{"compound": "(101) face of alpha-cristobalite SiO2 with 2.4 O-bound trimethylsilyl groups and 2.4 OH groups per square nanometre", "system": "C atom (in C7H6O; bonded to 3 C) of reacted benzaldehyde (turned into C8H9O (with CH3 from the slab, on Si)), at a coverage of 0.61/nm²", "method": "r2SCAN ΔSCF on r2SCAN+rVV10 geometries", "remark": "its lab check passed, but had no case like this; one of several forms of this termination; other products may be lower", "binding energy E_b of the carbon 1s level with respect to the vacuum level of the surface without adsorbates (calibrated to one measured line) [eV]": 289.25}
{"compound": "bare AlN(10-10)", "system": "C atom (in CH3; bonded to 3 H, and to Al of the surface; one of 2 alike) of reacted InMe3 (split into CH3In (on N) and 2 × CH3 (on Al)), coverage 1.08 per nm²", "method": "PBEsol ΔSCF on r2SCAN+rVV10 geometries", "remark": "its lab check passed, but had no case like this; other products may be lower", "binding energy E_b of the carbon 1s level with respect to the vacuum level of the surface without adsorbates (calibrated to one measured line) [eV]": 288.27}
{"compound": "gaseous 1,3-butadiene", "system": "C atom (bonded to H and 2 C; one of 2 alike), free gas-phase molecule", "method": "HSE06 ΔSCF on r2SCAN+rVV10 geometries", "C 1s XPS binding energy on the vacuum scale with single-line experimental calibration [eV]": 290.85, "carbon 1s core-electron binding energy shift (ΔCEBE) from C bonded to 4 H in gaseous CH4 [eV]": 0.01}
{"compound": "bare Ru(0001) surface", "system": "C atom (in C14H17Ru; bonded to H, 2 C and Ru, and to Ru of the surface; one of 2 alike) of the adsorbed product of the step Ru(EtCp)2 → C14H17Ru* + H* (Ru(EtCp)2 dissociates at a C-H bond of an ethyl's CH3), at a coverage of 0.99/nm²", "method": "r2SCAN ΔSCF on r2SCAN+rVV10 geometries", "remark": "its lab check passed, but had no case like this; the product may have lower forms", "C 1s binding energy (referenced to the Fermi level, calibrated to one measured line) [eV]": 285.10}
{"compound": "bare (100) face of TiN", "system": "C atom (in C5H5; bonded to H and 2 C, and to Ti of the surface; one of 2 alike) of the adsorbed product of the step RuCp2 → Ru(C5H5)* + C5H5*, at a coverage of 0.86/nm²", "method": "PBEsol ΔSCF on r2SCAN+rVV10 geometries", "remark": "its lab check passed, but had no case like this; the product may have lower forms", "C 1s binding energy (referenced to the Fermi level, calibrated to one measured line) [eV]": 284.41}
{"compound": "Si0.5Ge0.5(100) with Si–OH and Ge–H on every dimer, alternating sides along the dimer row", "system": "C atom (in C5H8O2; bonded to O and 2 C, and to Ge of the surface) of reacted acetylacetone (enol) (inserted into a surface Ge-Si bond), at a coverage of 0.82/nm²", "method": "r2SCAN ΔSCF on r2SCAN+rVV10 geometries", "remark": "one random arrangement of the alloy; other products may be lower", "binding energy E_b of the carbon 1s level with respect to the vacuum level of the surface without adsorbates (calibrated to one measured line) [eV]": 290.46}
{"compound": "bare (001) surface of monoclinic HfO2", "system": "C atom (in CH3O; bonded to 3 H and O) of reacted MeOH (split into CH3O (on Hf) and H (on O)), at a coverage of 0.95/nm²", "method": "r2SCAN ΔSCF on r2SCAN+rVV10 geometries", "remark": "its lab check passed, but had no case like this; the surface is metastable, as it has a lower form; other products may be lower", "binding energy E_b of the carbon 1s level with respect to the vacuum level of the surface without adsorbates (calibrated to one measured line) [eV]": 291.78}
{"compound": "gaseous triethylborane (BEt3)", "system": "C atom (bonded to 2 H, C and B; one of 3 alike), isolated molecule", "method": "PBEsol ΔSCF on r2SCAN+rVV10 geometries", "C 1s XPS binding energy on the vacuum scale with single-line experimental calibration [eV]": 289.86, "carbon 1s core-electron binding energy shift (ΔCEBE) from C bonded to 4 H in gaseous CH4 [eV]": -0.98}
{"compound": "Cl-terminated Si(100)-(2×1) (one Cl per dimer atom)", "system": "C atom (in C2H5; bonded to 3 H and C) of reacted GaEt3 (split into C4H10ClGa (with Cl from the slab, with no bond to the surface) and C2H5 (on Si)), at a coverage of 0.85/nm²", "method": "r2SCAN ΔSCF on r2SCAN+rVV10 geometries", "remark": "its lab check passed, but had no case like this; other products may be lower", "binding energy E_b of the carbon 1s level with respect to the vacuum level of the surface without adsorbates (calibrated to one measured line) [eV]": 289.62}
{"compound": "bare (-111) surface of monoclinic ZrO2", "system": "C atom (bonded to 3 H and C; one of 2 alike) of intact adsorbed Ru(EtCp)2, at a coverage of 0.75/nm²", "method": "HSE06 ΔSCF on r2SCAN+rVV10 geometries", "remark": "its lab check passed, but had no case like this", "binding energy E_b of the carbon 1s level with respect to the vacuum level of the surface without adsorbates (calibrated to one measured line) [eV]": 290.05}
{"compound": "bare Ir(111) surface", "system": "C atom (bonded to F and 2 C, and to Ir of the surface; one of 2 alike) of intact adsorbed hexafluorobutadiene, at a coverage of 0.98/nm²", "method": "PBEsol ΔSCF on r2SCAN+rVV10 geometries", "remark": "its lab check passed, but had no case like this", "C 1s binding energy (referenced to the Fermi level, calibrated to one measured line) [eV]": 285.52}
{"compound": "amorphous Al2O3 surface at a coverage of 7.2 OH per nm²", "system": "C atom (bonded to 3 H and C) of intact adsorbed EtCOOH, at a coverage of 0.90/nm²", "method": "PBEsol ΔSCF on r2SCAN+rVV10 geometries", "remark": "one small patch, and a learned potential made the glass; the surface is metastable, as it has a lower form", "binding energy E_b of the carbon 1s level with respect to the vacuum level of the surface without adsorbates (calibrated to one measured line) [eV]": 290.49}
{"compound": "clean cubic TaN(100) in a distorted geometry", "system": "C atom (in C3H9Si; bonded to 3 H and Si; one of 3 alike) of reacted SiMe3(NMe2) (split into C3H9Si (on N) and C2H6N (on Ta)), at a coverage of 0.65/nm²", "method": "RPBE ΔSCF on r2SCAN+rVV10 geometries", "remark": "its lab check passed, but had no case like this; the thin slab distorts; the surface is metastable, as it has a lower form; the slab is probably too thin, so it may be 0.4 eV off; other products may be lower", "C 1s binding energy (referenced to the Fermi level, calibrated to one measured line) [eV]": 285.07}
{"compound": "bare RuAl(110)", "system": "C atom (bonded to H and 2 C, and to 2 Ru and Al of the surface; one of 3 alike) of intact adsorbed NiCp2, coverage 1.00 per nm²", "method": "RPBE ΔSCF on r2SCAN+rVV10 geometries", "remark": "its lab check passed, but had no case like this; partly dissociated, with a bond stretched by over 18%", "C 1s binding energy (referenced to the Fermi level, calibrated to one measured line) [eV]": 284.78}
{"compound": "bare Co(0001) surface", "system": "C atom (in C4H4S; bonded to H, C and S, and to Co of the surface) of reacted thiophene (rearranged), at a coverage of 1.19/nm²", "method": "PBEsol ΔSCF on r2SCAN+rVV10 geometries", "remark": "its lab check passed, but had no case like this; other products may be lower", "C 1s binding energy (referenced to the Fermi level, calibrated to one measured line) [eV]": 284.30}
{"compound": "amorphous Si3N4 with 4.3 NH2 and 4.3 NH per nm²", "system": "C atom (bonded to 3 H and Ga; one of 3 alike) of intact adsorbed GaMe3, coverage 0.86 per nm²", "method": "PBEsol ΔSCF on r2SCAN+rVV10 geometries", "remark": "its lab check passed, but had no case like this; one small patch, and a learned potential made the glass; the surface is metastable, as it has a lower form", "binding energy E_b of the carbon 1s level with respect to the vacuum level of the surface without adsorbates (calibrated to one measured line) [eV]": 287.36}
{"compound": "bare Mo(110)", "system": "C atom (in C6H18HfN3; bonded to 3 H and N; C-N 1.47 Å; one of 5 alike) of the adsorbed product of the step Hf(NMe2)4 → Hf(NMe2)3* + NMe2*, coverage 0.89 per nm²", "method": "RPBE ΔSCF on r2SCAN+rVV10 geometries", "remark": "its lab check passed, but had no case like this; the product may have lower forms", "C 1s binding energy (referenced to the Fermi level, calibrated to one measured line) [eV]": 285.57}
{"compound": "gaseous (1,5-cyclooctadiene)(ethylcyclopentadienyl)iridium (Ir(EtCp)(cod))", "system": "C atom (bonded to 2 H and 2 C; C-C 1.50 to 1.52 Å), free gas-phase molecule", "method": "PBEsol ΔSCF on r2SCAN+rVV10 geometries", "remark": "its lab check passed, but lacked some of these elements", "C 1s XPS binding energy on the vacuum scale with single-line experimental calibration [eV]": 290.67, "carbon 1s core-electron binding energy shift (ΔCEBE) from C bonded to 4 H in gaseous CH4 [eV]": -0.17}
{"compound": "bare amorphous InGaZnO4", "system": "C atom (bonded to 3 H and C) of intact adsorbed EtSH, coverage 0.86 per nm²", "method": "r2SCAN ΔSCF on r2SCAN+rVV10 geometries", "remark": "its lab check passed, but had no case like this; one small patch, and a learned potential made the glass; at best metastable, as a reacted form is lower", "binding energy E_b of the carbon 1s level with respect to the vacuum level of the surface without adsorbates (calibrated to one measured line) [eV]": 290.55}
{"compound": "gaseous tetrakis(ethylmethylamido)zirconium (Zr(NEtMe)4)", "system": "C atom (bonded to 3 H and N; one of 4 alike), free gas-phase molecule", "method": "PBEsol ΔSCF on r2SCAN+rVV10 geometries", "remark": "its lab check passed, but lacked some of these elements", "C 1s XPS binding energy on the vacuum scale with single-line experimental calibration [eV]": 290.69, "carbon 1s core-electron binding energy shift (ΔCEBE) from C bonded to 4 H in gaseous CH4 [eV]": -0.15}
{"compound": "gaseous benzenethiol (PhSH)", "system": "C atom (bonded to 2 C and S), free gas-phase molecule", "method": "RPBE ΔSCF on r2SCAN+rVV10 geometries", "C 1s XPS binding energy on the vacuum scale with single-line experimental calibration [eV]": 291.02, "carbon 1s core-electron binding energy shift (ΔCEBE) from C bonded to 4 H in gaseous CH4 [eV]": 0.18}